{"formula": "wurtzite GaN", "sg": "P63mc", "case": "Li on Ga's site next to Zn on Ga's site, net spin 2 μB at charge -1 and 1 μB at charge -2", "xc": "HISS", "remark": "the pair isn't bound at some charges; such values missed their lab check", "emission FWHM at 0 K for electron capture in charge state -1 [eV]": 0.49, "emission FWHM at 0 K for hole capture in charge state -2 [eV]": 0.43}
{"formula": "Si-Si bond cleavage by aqueous HF in the SiF3-Si(SiH3)2GeH3 cluster model of SiGe", "case": "3 extra explicit H2O, [etchant] = 1 M, associative pathway", "xc": "ωB97M-V/C-PCM//B3LYP-D4", "remark": "this method missed its lab check; in ωB97M-V/SMD it lies below a neighboring minimum, so is no barrier from that side", "ΔG at 25 °C from the separated reactants to the first transition state (Si–F bond formation with hydrogen transfer) [kJ/mol]": 39.1}
{"formula": "the reaction Ru(CH2CHCH2)2(cod)* → Ru(CH2CHCH2)(CH2CCH2)(cod)* + H* on Ru(0001) precovered with 7.5 NH per nm²", "case": "1.59 nm² cell, cod: 1,5-cyclooctadiene", "xc": "harmonic transition-state theory on optB88-vdW//rev-vdW-DF2", "remark": "the same calculation in rev-vdW-DF2 missed its lab check on clean surfaces' barriers; the layer has a lower arrangement that the search missed; may be too fast, as any rise to the separated fragments isn't counted", "log10 of the forward rate coefficient in s⁻¹ at 200 °C": 4.9, "log10 of the forward rate coefficient in s⁻¹ at 300 °C": 6.3, "log10 of the forward rate coefficient in s⁻¹ at 400 °C": 7.3}
{"formula": "β-phase Si3N4 (0001) surface with areal densities of 6.0 NH2/nm² and 6.0 NH/nm²", "case": "band of the Si-C stretch of CH3 bonded to Si (mixed with the skeletal bend at Si bonded to C and three N; symmetric Si-N stretch of NH bonded to two Si; the higher in wavenumber of 2 such; one mode per cell) at the reacting site after the step N-H* + SiMe2(NMe2)2 → N-SiMe(NMe2)2* + CH4, lateral cell size 1.5 nm²", "xc": "rev-vdW-DF2", "remark": "the product may have lower forms", "average interatomic distance in the bonds that stretch [Å]": 1.881}
{"formula": "freestanding (100)-oriented ZrO2 thin film 3 cation layers thick, cut from the ferroelectric orthorhombic Pca2_1 phase", "case": "polar axis [001], no adsorbates", "xc": "r2SCAN+rVV10", "remark": "not checked against measurements; it may have no barrier to the lower form; only metastable", "d_1,2 (cation layers numbered from the higher-E_vac surface) [Å]": 2.602, "d_2,3 (cation layers numbered from the higher-E_vac surface) [Å]": 2.693}
{"formula": "wurtzite beryllium oxide", "sg": "P63mc", "case": "F atom occupying an O lattice site complexed with a B atom occupying a Be lattice site, charge 0, atom: B with 3 O at 1.45 to 1.62 Å and 2 Be at 1.88 to 1.97 Å, part of the defect", "xc": "r2SCAN ΔSCF", "remark": "such values missed their lab check, which had only other elements", "ΔEB(B 1s) relative to B_Be (q = +1) [eV]": -4.30, "initial-state contribution to the B 1s core-level shift relative to substitutional B on the Be site in charge state +1 [eV]": -3.76, "final-state screening term in ΔEB(B 1s) relative to B_Be(q = +1) [eV]": -0.54}
{"formula": "the gas-phase protolysis TaBr2I3 + HI → TaBrI4 + HBr", "xc": "transition-state theory with Eckart tunneling on CCSD(T)//ωB97X-D3(BJ)", "remark": "the same calculation in ωB97M-V missed its lab check on rates; its basis overbinds saddles with such heavy atoms, so the barrier is probably too low", "common logarithm of the high-pressure limiting rate coefficient in cm³ molecule⁻¹ s⁻¹ at 100 °C": -16.8, "common logarithm of the high-pressure limiting rate coefficient in cm³ molecule⁻¹ s⁻¹ at 200 °C": -16.1, "common logarithm of the high-pressure limiting rate coefficient in cm³ molecule⁻¹ s⁻¹ at 300 °C": -15.6, "common logarithm of the high-pressure limiting rate coefficient in cm³ molecule⁻¹ s⁻¹ at 400 °C": -15.3}
{"formula": "beta-gallium(III) oxide", "sg": "C2/m", "case": "Mg atom occupying a Ga lattice site complexed with an Al atom occupying a Ga lattice site, charge 0, spin 1/2, on the Ga site with 6 O at a mean 2.00 Å and the Ga site with 6 O at a mean 2.00 Å, about C1 symmetry, nucleus: Ga with 4 O at 1.81 to 1.86 Å, 3.23 Å from the atom with the most spin", "xc": "HSE06 hybrid DFT", "⁶⁹Ga quadrupole coupling constant [MHz]": 17.3, "EFG asymmetry parameter η": 0.25, "spin density integrated over the atom's Voronoi cell [electrons]": -0.002, "atomic p spin population ρp (PAW sphere) [electrons]": -0.001}
{"formula": "a free-standing (101) film of 6 cation layers cut from tetragonal (P42/nmc) ZrO2", "case": "indexed on a 3.6 × 3.6 × 5.2 Å cell, 1×2 cell, bare, doped with 2 La for Zr and 1 O vacancy per 91 Å² cell, dopants in the outermost cation layer", "xc": "r2SCAN+rVV10", "remark": "not checked against measurements", "mean CN_eff(La)": 6.85, "mean La bond distance [Å]": 2.453, "mean Bader charge qB of lanthanum [e]": 2.17, "minimum La–La separation [Å]": 7.19, "distance from the O vacancy to the nearest La atom [Å]": 4.08, "mean Δ(bond vector) far from dopants [Å]": 0.04}
{"formula": "gas-phase TS for protolytic formation of CH3Si(CH3)2PH2 from SiCl(CH3)3 and PH3 with release of HCl", "case": "singlet channel, step 1 out of 2", "xc": "ωB97X-D3(BJ)", "r_Si–Cl (bond cleaved in the reaction) [Å]": 2.34, "Si–Cl Mayer BO (bond cleaved in the reaction)": 0.72, "r_H–P (bond cleaved in the reaction) [Å]": 1.40, "H–P Mayer BO (bond cleaved in the reaction)": 0.96, "Si–P distance (bond formed in the reaction) [Å]": 2.54, "Mayer bond order (MBO) of the Si–P bond created during the reaction": 0.53}
{"formula": "In–As bond cleavage in In(OH)2(H2O)-AsH2 (a cluster model of InAs) by OH⁻ in aqueous solution", "case": "no extra explicit H2O, [etchant] = 1 M, hydrolytic pathway", "xc": "ωB97M-V/C-PCM//B3LYP-D4", "remark": "this method missed its lab check; includes the metal's uptake of water; the metal may hold too few waters; with so few waters the separated reactants lie too high, so the etchant seems too reactive", "Gibbs energy change ΔG for forming the prereaction complex from the separated reactants at 25 °C [kJ/mol]": -116.4, "Gibbs free energy of the first transition state (In-O bond formation and In-As bond cleavage) relative to the separated reactants at 25 °C [kJ/mol]": -11.7, "Gibbs energy of the intermediate relative to the separated reactants, with the bond broken and no new group other than water on the metal, 25 °C [kJ/mol]": -13.9, "relative Gibbs energy of TS2 (hydrogen transfer, 25 °C, separated reactants as zero) [kJ/mol]": -13.1, "ΔG of the product complex vs. separated reactants (25 °C) [kJ/mol]": -57.7}
{"formula": "gaseous SeH(OSiMe3)", "case": "name: hydrido(trimethylsiloxo)selenium", "xc": "G0W0@ωB97X-D3(BJ)//ωB97X-D3(BJ)", "remark": "not checked against measurements", "electron binding energy of occupied level 13, numbered downward from the highest with degenerate levels taken together [eV]": 22.1, "electron binding energy of occupied level 14, numbered downward from the highest with degenerate levels taken together [eV]": 22.2, "electron binding energy of occupied level 15, numbered downward from the highest with degenerate levels taken together [eV]": 23.1, "electron binding energy of occupied level 16, numbered downward from the highest with degenerate levels taken together [eV]": 30.4}
{"formula": "diamond-cubic Ge", "sg": "Fd-3m", "case": "Sb on Ge's site next to interstitial O, at the measured lattice, charge +1, atom: Sb with 4 Ge at 2.58 to 2.63 Å and 1 O at 2.89 Å, part of the defect", "xc": "HSE06 ΔSCF on r2SCAN geometries", "remark": "such values missed their lab check, which had only other elements; one k-point can split like atoms by about 0.3 eV", "ΔEB(Sb 3d) relative to Sb_Ge (q = +1) [eV]": -0.14}
{"formula": "the reaction SiH3N(CH3)2* → N(CH3)2* + SiH3* on Ni-terminated δ-Ni2Si(100) (axes b < a < c) precovered with 2.9 CH2CHCH2 per nm²", "case": "1.05 nm² cell", "xc": "harmonic transition-state theory on rev-vdW-DF2", "remark": "this method missed its lab check on clean surfaces' barriers; the layer rearranges into a higher form than its reference, and a lower one may exist; it may split as it lands; the barrier may be too high, as the path starts above the reactants' lowest state; may be too fast, as any rise to the separated fragments isn't counted", "log10 of the forward rate coefficient in s⁻¹ at 200 °C": 1.3, "log10 of the forward rate coefficient in s⁻¹ at 300 °C": 3.2, "log10 of the forward rate coefficient in s⁻¹ at 400 °C": 4.4}
{"formula": "amorphous 1:4:1 indium-gallium-zinc oxide", "case": "O atom (bonded to 1 In and 3 Ga; 3.17 Å from the defect) at an O vacancy (charge +2; the missing O was bonded to 1 In, 1 Ga and 1 Zn; nearest metals Zn at 2.2 Å, In at 2.4 Å, Ga at 2.7 Å, Ga at 3.2 Å and Ga at 3.8 Å)", "xc": "HSE06 on r2SCAN geometries", "remark": "such values missed their lab check; a learned potential made the glass; the sign means little, as η is near 1", "¹⁷O QCC (C_Q) [MHz]": 2.39}
{"formula": "non-crystalline Ga-Zn oxide of metal composition Ga:Zn = 5:1", "case": "Ga atom (with a share of the trapped electrons; neighbours O at 1.84, 1.92 and 1.95 Å; nearest metal Ga at 2.47 Å; 1.65 Å from the defect) at an O vacancy with one H 2.8 Å away (charge -1; as H on metal; the missing O was bonded to 3 Ga; the metals nearest to the vacant site are Ga at 1.5 Å, Ga at 1.6 Å, Ga at 2.3 Å, Ga at 2.9 Å and Ga at 3.1 Å)", "xc": "HSE06 on r2SCAN geometries", "remark": "such values missed their lab check; a learned potential made the glass; metals trap two of the electrons", "⁷¹Ga C_Q [MHz]": -27.2, "EFG asymmetry parameter η": 0.41}
{"formula": "4H-silicon carbide", "case": "H interstitial defect complexed with a vacancy on the C sublattice, hexagonal C site, spin moment 1 μB in charge state +2 and 0 μB in charge state +1, metastable in charge state +1", "xc": "r2SCAN + one-dimensional multiphonon theory with HSE06 coupling", "remark": "one charge is never the lowest (negative U); other routes probably dominate; such values missed their lab check badly, and real capture can be far faster", "hole capture cross-section σp at 300 K via direct multiphonon emission, defect charge q = +1 before capture [cm²]": 1.8e-20}
{"formula": "Zn2SnO4 (P4122) with 12.5% of the Zn sites occupied by Sb (3.1×10²¹ cm⁻³)", "case": "periodic supercell, dopant charge state q = 0, site next to 4 O, undoped r2SCAN cell parameters, site point group 2, SOC not included", "xc": "TASK on r2SCAN geometries", "remark": "not checked against measurements; the Fermi level is uncertain", "Fermi level position above the CBM [eV]": 1.117}
{"formula": "α-cristobalite SiO2(101) surface with 4.9 single silanol groups/nm²", "case": "reaction Si-O-H* + SiH3(NiPr2) → Si-O-SiH3* + HNiPr2 (next cycle's ligand exchange; following O-H* + SiCl4 → O-SiCl3* + HCl and then O-SiCl3* + H2O → O-SiCl2(OH)* + HCl and then O-SiCl2(OH)* + H2O → O-SiCl(OH)2* + HCl and then O-SiCl(OH)2* + H2O → O-Si(OH)3* + HCl; the grafted Si is bonded to one O of the surface), periodic cell with a 1.63 nm² cross section", "xc": "r2SCAN+rVV10", "Δμz per cell (z outward, surface after the step minus surface before, any gaseous product removed) [e Å]": -0.26}
{"formula": "Ti(CH3)2Cp2 adsorbed on Si-terminated C54-TiSi2(111) precovered with 13.2 H per nm²", "case": "simulation cell of 1.82 nm² in the surface plane", "xc": "optB88-vdW//rev-vdW-DF2", "remark": "the same calculation in rev-vdW-DF2 missed its lab check on clean surfaces; the surface itself rearranges; the layer rearranges into a lower form than its reference; the layer has a lower arrangement that the search missed; the search may have missed a lower arrangement of the layer; may include a further rebuilding of the surface", "Ead (negative = bound) [eV]": -0.83, "adsorption energy difference from the bare surface (positive if weaker) [eV]": -0.02}
{"formula": "amorphous In2O3", "case": "O atom (bonded to 4 In; 2.94 Å from the defect) at interstitial H (charge -1; as a hydroxyl; nearest metals In at 2.6 Å, In at 2.7 Å, In at 2.9 Å, In at 3.2 Å and In at 3.2 Å)", "xc": "r2SCAN meta-GGA", "remark": "not checked against measurements; a learned potential made the glass; metals trap two of the electrons, and in HSE06 such forms are almost never as stable as charge +1; includes a lasting rearrangement of the glass; without the cell's charged background, about 0.2 eV higher per unit of positive charge; with the core hole its sign may differ", "initial-state O 1s core-level shift (CLS) from the mean O binding energy in the defect-free film [eV]": -0.42, "O 1s binding energy shift without final-state effects, relative to the same atom in the absence of the defect [eV]": 0.09}
{"formula": "non-crystalline In-Ga oxide of metal composition In:Ga = 2:1", "case": "O atom (bonded to 3 In; 3.43 Å from the defect) at an O vacancy (charge 0; the missing O was bonded to 4 In; nearest metals In at 1.7 Å, In at 1.9 Å, In at 2.3 Å, In at 2.4 Å and Ga at 3.5 Å)", "xc": "r2SCAN meta-GGA", "remark": "such values missed their lab check; a learned potential made the glass; it may ionize in a larger cell", "¹⁷O QCC (C_Q) [MHz]": 2.67, "EFG asymmetry parameter η": 0.81}
{"formula": "C", "sg": "Fd-3m", "case": "Ag on C's site, net spin 1 μB at charge +2 and 2 μB at charge +1", "xc": "HSE06 hybrid DFT", "remark": "the spin is unsure", "ε(+1/+2) − Ev [eV]": 0.39, "Ec − ε(+1/+2) [eV]": 4.90}
{"formula": "AlSc", "sg": "Pm-3m", "case": "Os atom occupying a Sc lattice site", "xc": "optB86b-vdW on r2SCAN geometries", "remark": "not checked against measurements", "Os impurity formation energy, referenced to bulk Os and bulk Sc [eV]": 1.17}
{"formula": "amorphous gallium zinc oxide (Ga:Zn = 1:2 in atomic ratio) with interstitial oxygen", "case": "site hosting a peroxide anion at net defect charge 0, cation–O distances 1.89 Å (Ga) and 1.98 Å (Zn) for one atom, 1.96 and 1.98 Å (both Zn) for the other, electron chemical potential at the CBM, ½O2 reference state", "xc": "r2SCAN meta-GGA", "remark": "a learned potential made the glass; not checked against measurements, and a related check on crystals missed; one site in one model; includes a lasting rearrangement of the glass", "energy of formation for charge state -2 [eV]": -2.02}
{"formula": "indium phosphide (InP)", "case": "Li atom occupying an In lattice site, q = -2, point group Td", "xc": "r2SCAN meta-GGA", "average distance between the defect Li and its 4 neighbouring P atoms in a supercell of 64 lattice sites sampled at a single k-point [Å]": 2.453, "net spin magnetic moment [μ_B]": 0}
{"formula": "bare GaAs(110)", "case": "N atom (bonded to 2 C and Si, and to Ga of the surface) of intact adsorbed SiMe2(NMe2)2, coverage 0.74 per nm²", "xc": "r2SCAN ΔSCF on r2SCAN+rVV10 geometries", "remark": "not checked against measurements", "N 1s XPS chemical shift vs. N bonded to 2 C and one Si in gas-phase BDMADMS [eV]": 0.70, "initial-state shift ΔE_init(N 1s) relative to N bonded to 2 C and Si in a free SiMe2(NMe2)2 molecule [eV]": 2.76, "final-state contribution to the N 1s binding-energy shift relative to N bonded to 2 C and Si in gas-phase SiMe2(NMe2)2 [eV]": -2.06}
{"formula": "Si/Ce co-substituted Pca2₁ Hf0.5Zr0.5O2 (Si on 6.25% of cation sites, Ce on 6.25% of cation sites)", "case": "no applied stress, random alloy modelled by one Hf14Zr14Si2Ce2O64 SQS, single-domain, axis convention: 1 the longest axis, 3 parallel to P on the fluorite-referenced branch", "xc": "r2SCAN+rVV10", "remark": "not checked against measurements", "second-order elastic constant C11 [GPa]": 301, "second-order elastic constant C22 [GPa]": 342, "second-order elastic constant C33 [GPa]": 347, "second-order elastic constant C23 [GPa]": 116, "second-order elastic constant C13 [GPa]": 102, "second-order elastic constant C12 [GPa]": 118}
{"formula": "amorphous 10:1:1 indium-gallium-zinc oxide", "case": "In atom (bonded to 5 O; 3.95 Å from the defect) at an O vacancy (charge +2; the missing O was bonded to 3 In and 1 Zn; nearest metals In at 2.0 Å, Zn at 2.2 Å, In at 2.2 Å, In at 2.9 Å and Zn at 3.1 Å)", "xc": "HSE06 on r2SCAN geometries", "remark": "such values missed their lab check, which had only other elements; a learned potential made the glass; includes a lasting rearrangement of the glass", "QCC C_Q for In-115 [MHz]": -354}
{"formula": "H2F3⁻-mediated Si–N bond breaking in the Si(NHSiH3)F2-NHSiH3 cluster model of silicon nitride in water", "case": "3 extra explicit H2O, [etchant] = 1 M, associative pathway", "xc": "ωB97M-V/SMD//B3LYP-D4", "remark": "this method missed its lab check; no saddle was found, so a constrained structure stands in for it", "Gibbs free energy of the fifth transition state (Si–N bond cleavage) relative to the separated reactants at 25 °C [kJ/mol]": -33.3}
{"formula": "Al(N(CH3)2) adsorbed on Al-terminated Ni2Al3(10-11)", "xc": "r2SCAN+rVV10//rev-vdW-DF2", "remark": "the same calculation in rev-vdW-DF2 missed its lab check", "energy of formation from Al(s), CH4(g), NH3(g) and H2(g) [eV]": 0.98}
{"formula": "p(2×2)-reconstructed Si(100) (initially bare, buckled dimers) after an uptake of 13.5 F atoms nm⁻²", "case": "one impact of a neutral 25 eV Cl atom, incident along the surface normal, aim point 0.1 Å from the topmost Si, trajectory 1.30 Å from one F (0.8 Å above the top) and 1.50 Å from another F (0.6 Å above the top), T = 0 K", "xc": "PBEsol on r2SCAN geometries", "remark": "not checked against measurements; one trajectory, not a mean", "post-impact energy change, relaxed slab holding the Cl plus departed species at rest, referenced to the pristine slab plus free projectile [eV]": -0.30}